crystal	symmetry	case	functional	remark	density of states N(E) averaged over approximately E_F ± 0.2 eV [states/eV per atom]	spin polarisation in the vicinity of the Fermi level [%]
Pb2Fe2OS2F2	I4/mmm	-1% biaxial strain in the (001) plane	r2SCAN+rVV10	doubtful: the run may have ended in a false, metastable or unconverged electronic or spin state	0.223	-99.41